At the DFT (LDA) level, a sheet of Cr3CoTe8 in C2/m (1 layer) shows a magnetization M of 0.61 μ_B/atom.